RuNi3Ge2Si2 (space group Pm) by DFT (PBEsol) → mean density of states in a window of roughly ±0.2 eV centred on E_F 0.250 states/eV per atom